DFT results

Within r2SCAN meta-GGA, hexagonal gadolinia is found to have a lowest optical phonon at the zone centre (negative if imaginary) of 103.7 cm⁻¹.

ordered ZnS0.5Se0.5 in P3m1, No. 156 was studied in DFT (PBE), where its lowest optical phonon at the zone centre (negative if imaginary) equals 60.51 cm⁻¹.